Calculations on the dissociation of adsorbed MoO(NH$_{3}$)(OH) into adsorbed MoO(NH$_{2}$)(OH) and H on Mo/N-terminated β-Mo$_{2}$N(001) with harmonic transition-state theory on r2SCAN+rVV10//rev-vdW-DF2 (remark: the same calculation in rev-vdW-DF2 missed its lab check on barriers; the barrier may be too low, as DFT didn't follow the whole path) yield a log10 k$_{f}$(200 °C) in s⁻¹ of 1.5, a log10 k$_{f}$(300 °C) in s⁻¹ of 3.4, a log10 k$_{f}$(400 °C) in s⁻¹ of 4.7 and a lg(k$_{rev}$/s⁻¹) at 300 °C, site-normalised, unit coverages of 0.1.

With r2SCAN meta-GGA, we obtain for a freestanding 0.7 nm (10$\bar{1}$0) film of hexagonal Ru [P6$_{3}$/mmc] (6 atomic layers thick, both Ru surface layers 0.78 Å above the subsurface layer as cut, current in the [1$\bar{2}$10] direction at 300 K) (remark: not checked against measurements; magnetic here, unlike the bulk, perhaps spuriously; functionals differ widely on its moments) a width-normalized ballistic conductance at ΔE$_{F}$ = -0.2 eV of 14.6 G₀/nm, a width-normalized ballistic conductance at ΔE$_{F}$ = -0.1 eV of 14.9 G₀/nm, a width-normalized ballistic conductance at ΔE$_{F}$ = +0.1 eV of 15.0 G₀/nm and a width-normalized ballistic conductance at ΔE$_{F}$ = +0.2 eV of 15.4 G₀/nm.

With r2SCAN+rVV10//rev-vdW-DF2, we obtain for orthorhombic MoP$_{2}$ [Cmc2$_{1}$] (remark: not checked against measurements) a formation free energy at 200 °C with harmonic phonons, referenced to solid Mo and black phosphorus of -0.552 eV/atom, a formation free energy at 300 °C with harmonic phonons, referenced to solid Mo and black phosphorus of -0.546 eV/atom and a formation free energy at 400 °C with harmonic phonons, referenced to solid Mo and black phosphorus of -0.540 eV/atom.

With LC-ωPBE-D3(BJ)/SMD//B3LYP-D4, we obtain for attack by two HF(aq) on the SiN_x model cluster Si(NH$_{2}$)$_{3}$-N(SiH$_{3}$)$_{2}$ with rupture of the Si–N bond (1 M pre-complexed etchant, +3 explicit H2O, associative route) (remark: this method missed its lab check; the change with temperature is unreliable; probably overstates the barrier, as another protonated group would leave first; another path, with a much lower barrier, may be taken instead; ωB97M-V's Si-N barriers are far below those from measured etch rates) a log10 of the pseudo-first-order Eyring rate constant per bond in s⁻¹ at 80 °C and 1 mol/L preassociated etchant of 1.6.

With ωB97M-V//ωB97X-D3(BJ), we obtain for the gas-phase dissociation Au(PH3)⁻ → Au⁻ + PH3 (remark: not checked against measurements) a reaction energy for dissociation at 0 K of 0.20 eV.

With PBEsol on r2SCAN geometries, we obtain for one impact of a neutral 25 eV Ar atom on rearranged amorphous Si$_{3}$N$_{4}$ with NH$_{2}$ and NH groups (incident along the normal, on a line that passes 1.12 Å from N 4.2 Å below the top and 0.41 Å from Si 5.2 Å below the top, slab at 0 K, at the moment of the greatest force on the projectile) (remark: not checked against measurements; one trajectory, not a mean; a learned potential made the glass) an E$_{pot}$ relative to the resting slab plus the isolated projectile of 7.72 eV.

With r2SCAN meta-GGA, we obtain for polar orthorhombic (Pca21) HfO$_{2}$ with Ti on 6.25% of the cation sites ((111) thin film, in-plane biaxial strain 0%, one Hf$_{30}$Ti$_{2}$O$_{64}$ quasirandom supercell, homogeneous ferroelectric switching with the path passing through the tetragonal polymorph) (remark: the same calculation in r2SCAN+rVV10 missed its lab check; the tetragonal structure is distorted; real films switch at far lower fields) a homogeneous-switching coercive field from the path's steepest slope, forward of 16.5 MV/cm and an ideal coercive field from the steepest point of the switching energy profile, backward of 16.8 MV/cm.

With DFT (PBEsol), we obtain for the layered Ruddlesden-Popper perovskite Sr$_{3}$Ti$_{2}$O$_{7}$ (stress-free, space group I4/mmm, the ideal Ruddlesden-Popper cell's axes a ≤ b, single domain at 0 K and fixed strain) (remark: the same calculation in r2SCAN+rVV10 missed its lab check) an effective dielectric constant along the b axis over a ±1 MV/cm field range of 136, a b-axis polarisation at 1 MV/cm relative to zero field of 11.94 μC/cm2 and an ESD at 1 MV/cm along b of 5.09 J/cm³.

Calculations on a Ga atom (neighbours O at 1.90, 1.94, 1.95, 1.97 and 1.98 Å; nearest metal Ga at 2.76 Å; 4.47 Å from the defect) at an O vacancy (charge +1; the missing O was bonded to 3 Ga; nearest metals Ga at 1.9 Å, Ga at 2.3 Å, Ga at 2.9 Å, Ga at 3.2 Å and Ga at 3.5 Å) in amorphous form of Ga$_{2}$O$_{3}$ with r2SCAN meta-GGA (remark: a learned potential made the glass; this form is never the stable one in HSE06) yield a s-projected atomic spin population (PAW sphere) of 0.001 electrons, an α minus β p-electron population in the atom's PAW sphere of -0.001 electrons and a net spin of d character in the atom's projector augmented-wave sphere of 0.000 electrons.

With r2SCAN + a Boltzmann size-effect model, we obtain for body-centered cubic Mo (J ∥ [10$\bar{1}$] on (111), single crystal, Fuchs-Sondheimer-type diffuse surfaces with p = 0) a 295 K resistivity of a 5 nm-thick film of 11.6 μΩ cm, a 295 K resistivity of a 10 nm-thick film of 8.44 μΩ cm and a 295 K resistivity of a 20 nm-thick film of 6.82 μΩ cm.

Calculations on cubic Ir [Fm$\bar{3}$m] ((111)[11$\bar{2}$] shear at a constant hydrostatic pressure of 4 GPa, other stress components relaxed, stress and strain relative to the hydrostatic state) with RPBE yield a true shear stress τ at γ = 1.4% of 2.71 GPa, a true shear stress τ at γ = 3.5% of 6.62 GPa, a true shear stress τ at γ = 7% of 12.3 GPa and a true shear stress τ at γ = 10.5% of 16.6 GPa.

Calculations on Ga-site Ge in α-GaN (charge state +1, free-carrier scattering neglected, directionally averaged) with r2SCAN + T-matrix and Boltzmann transport (remark: this method missed its lab check on dopants that give free carriers; the defect's scattering is probably a little low) yield a k$_{L}$ (300 K, defect conc. 1e17 cm⁻³) of 240 W m⁻¹ K⁻¹, a lattice component of the thermal conductivity at room temperature with 1 × 10¹⁸ defects per cm³ of 240 W m⁻¹ K⁻¹, a lattice thermal conductivity at room temperature for a defect concentration of 1 × 10¹⁹ cm⁻³ of 237 W m⁻¹ K⁻¹, a κ$_{L}$ at room temperature with 1 × 10²⁰ defects/cm³ of 212 W m⁻¹ K⁻¹ and a phonon heat conductivity for 1 × 10²¹ defects per cubic centimeter at room temperature of 142 W m⁻¹ K⁻¹.

Calculations on a Ga atom (bonded to 4 O; 3.91 Å from the defect) at an O vacancy (charge +2; the missing O was bonded to 1 In, 1 Ga and 1 Zn; nearest metals Ga at 1.9 Å, In at 2.1 Å, Zn at 2.3 Å, Zn at 3.2 Å and Zn at 3.3 Å) in amorphous phase of In-Ga-Zn-O with 1:1:4 cation stoichiometry with HSE06 on r2SCAN geometries (remark: such values missed their lab check; a learned potential made the glass; includes a lasting rearrangement of the glass) yield a nuclear quadrupole coupling constant C_Q of ⁷¹Ga of -10.4 MHz.

With rev-vdW-DF2, we obtain for the reaction Ni(CO)2* → Ni(CO)* + CO* on Ni(111) (remark: this method puts whole depositions too far uphill) a ΔE$_{rxn}$ (species adsorbed separately) of 0.11 eV.

With transition-state theory on rev-vdW-DF2//r2SCAN+rVV10, we obtain for tricarbonyl(1,3-cyclohexadiene)ruthenium adsorbed on Cu$_{2}$O(100) slab with 5.6 bridge-bonded OH per nm² (native Cu oxide model) (1.43 nm² periodic slab, gas held at 10 Pa) (remark: not checked against measurements) a base-10 logarithm of the equilibrium fractional coverage of the intact adsorbate at 250 °C, without reactions of -8.9.

With r2SCAN+rVV10, we obtain for In adatom on suspended single-layer 1H-MoS$_{2}$ with a single Re_Mo substitution (adsorption site, 81-atom periodic sheet) an energy of the highest occupied state referenced to the atom-side vacuum level of -4.40 eV and a LUMO level, with the atom-side vacuum level as zero of -4.00 eV.

With ωB97M-V//ωB97X-D3(BJ), we obtain for GaH$_{3}$⁻(g) → GaH$_{2}$⁻(g) + H(g) (remark: not checked against measurements) a reaction energy for dissociation at 0 K of 2.47 eV.

With a mean-field microkinetic model on RPBE//rev-vdW-DF2 (worse than guessing on published processes), we obtain for thermal atomic layer deposition of TiAl on the Al-terminated (110) surface of γ-TiAl by sequential exposure to TiF$_{4}$ and AlH(CH$_{3}$)$_{2}$ (doses: 10 Pa for 2 s then 100 Pa for 10 s, with 5 s purges) (remark: this model missed its lab check; some by-products' volatility is assumed; saturation is unsure, as dense layers rebuild the surface; growth, off the film's composition, with solid TiC favoured; the amount may depend on the film's assumed reach; the co-reactant alone keeps depositing its own metal) a net growth per cycle (GPC) of Al at 300 °C of 7.5 atoms/nm² and a net growth per cycle (GPC) of Ti at 300 °C of 2.5 atoms/nm².

With rev-vdW-DF2//r2SCAN+rVV10, we obtain for the reaction O-H* + ZrCp(NMe2)3 → O-Zr(C5H5)(NMe2)2* + HNMe2 (first ligand exchange) on monoclinic ZrO$_{2}$($\bar{1}$11) with a bridging hydroxyl coverage of 4.5 OH/nm² (in-plane supercell area 1.33 nm²) (remark: not checked against measurements) an overall reaction energy, from separated reactants to separated products of -1.88 eV, a reaction energy at the most stable site found, from separated reactants to separated products of -2.42 eV, a ΔE$_{rxn}$ from the separated reactants to the adsorbed products, prior to desorption of -2.08 eV and a desorption energy of the gas-phase product of 0.19 eV.

Calculations on a defect pair of substitutional C and an interstitial H atom in diamond cubic Si [Fd$\bar{3}$m] (net spin moment: 0 μB for charge +1, 1 μB for charge 0) with r2SCAN meta-GGA (remark: one charge would lose its carrier to a band; such values missed their lab check) yield a structural relaxation energy of the q = +1 state from the atomic positions of the q = 0 state of 0.08 eV, a Huang–Rhys factor in charge state +1, starting from the geometry of charge state 0 of 2.8, an effective phonon frequency ħΩ for charge state +1 in the +1/0 configuration coordinate diagram of 29 meV, a structural relaxation energy of the q = 0 state from the atomic positions of the q = +1 state of 0.07 eV, a Huang–Rhys factor in charge state 0, starting from the geometry of charge state +1 of 2.6 and an effective phonon frequency ħΩ for charge state 0 in the +1/0 configuration coordinate diagram of 27 meV.

With PBE0-D3(BJ), we obtain for the gas-phase reaction Y(iPr)3 → Y(iPr)2 + iPr an Y-C bond length to the leaving ligand in the reactant of 2.332 Å, a sum of Wiberg-Mayer bond orders to the leaving ligand of 0.70, a relaxed force constant of the dissociating bond of 143 N/m, a sum of Bader atomic charges over the leaving ligand in the reactant of -0.65 e and a vertical bond dissociation energy, electronic energy only of 283 kJ mol⁻¹.

With harmonic transition-state theory on r2SCAN+rVV10//rev-vdW-DF2, we obtain for I elimination from adsorbed cyclo[CH(SiI)CHCHCHCH] to adsorbed cyclo[CH(Si)CHCHCHCH] plus adsorbed I on the Si-terminated Mo$_{3}$Si(110) surface (remark: the same calculation in rev-vdW-DF2 missed its lab check on barriers) a log10 k$_{f}$(200 °C) in s⁻¹ of 9.8, a log10 k$_{f}$(300 °C) in s⁻¹ of 10.7, a log10 k$_{f}$(400 °C) in s⁻¹ of 11.4 and a lg(k$_{rev}$/s⁻¹) at 300 °C, site-normalised, unit coverages of 9.8.

Calculations on the reaction Na-O + H2O → Na-OH + H-O of one molecule with one Na-O bond in amorphous Na$_{2}$Si$_{2}$O$_{5}$ network (at one 2.2 Å bond picked as typical, with the attacked Na bonded to 6 O, and the leaving O to 1 Si and 3 Na at angles of 93°, 103° and 124° to the bond, at the transition state) with r2SCAN+rVV10 (remark: a learned potential made the glass; other bonds change too; the attacked bond doesn't fully break) yield an imaginary-mode wavenumber with the rest of the host held rigid of 230 cm⁻¹, an internuclear distance r between the attacked sodium and the leaving oxygen of 2.30 Å, a distance between the attacked Na and the O of the molecule of 2.35 Å, an interatomic distance between the reacting molecule's O and the migrating H of 2.23 Å and a separation between the departing oxygen and the hydrogen being transferred of 0.97 Å.

With r2SCAN with semicore states, we obtain for a Zn atom (bonded to 3 O at 1.86 to 1.91 Å) in InGaZnO$_{4}$ in a low-density amorphous state at 5.24 g/cm³ (no defects, quench #8) (remark: such values missed their lab check; a learned potential made the glass) a ⁶⁷Zn quadrupole coupling constant (C_Q) of 56.2 MHz.